First-principles data

compound  space group  theory  result
tetragonal MnSr2TeO6  I4/m  r²SCAN+U  in-plane (ab) hole effective mass 0.76 m_0
KNiRhBr6  P312  r²SCAN+U+rVV10  in-plane (ab) hole effective mass 12 m_0; hole effective mass along the c axis 4.3 m_0
trigonal PbGd2At2  P-3m1  r²SCAN+rVV10  in-plane (ab) hole effective mass 0.60 m_0; hole effective mass along the c axis 8.7 m_0
monoclinic NbTiO4  C2/m  r²SCAN+U  hole band mass in a direction inclined at 2° to [001] 3.5 m_0; effective mass of holes in the b direction 5.7 m_0; hole effective mass at 2° from the normal to the bc plane 19 m_0
Rb3Ac2NpS6  C2/m  r²SCAN+rVV10  hole effective mass at 4° from the a axis 20 m_0; effective mass of holes in the b direction 32 m_0
NaLiMgF4  Imma  DFT-r2SCAN  effective mass of holes in the b direction 2.8 m_0; effective mass of holes in the a direction 34 m_0; hole effective mass along the c axis 35 m_0
CsCaNdBr6  P-31c  r²SCAN+rVV10  in-plane (ab) hole effective mass 6.5 m_0; hole effective mass along the c axis 2.9 m_0
monoclinic MnBiLi3O6  C2  r²SCAN+U  hole mass 4° off [101] 2.5 m_0; hole mass 4° off [10−1] 16 m_0; effective mass of holes in the b direction 26 m_0
TlSnBr2F  P21/m  r²SCAN+rVV10  effective mass of holes in the b direction 0.60 m_0; hole mass 17° off [10−1] 0.87 m_0; hole mass 15° off [101] 5.8 m_0
orthorhombic Sn2Sr3S7  Pbam  DFT-r2SCAN  effective mass of holes in the a direction 0.43 m_0; hole effective mass along the c axis 6.0 m_0; effective mass of holes in the b direction 18 m_0
tetragonal BeRb3H5  I4/mcm  DFT-r2SCAN  in-plane (ab) hole effective mass 1.3 m_0; hole effective mass along the c axis 0.82 m_0
triclinic C7H7LaN2O8  P-1  r²SCAN+rVV10  hole mass 12° off [111] 17 m_0; hole mass 21° off [1−1−1] 30 m_0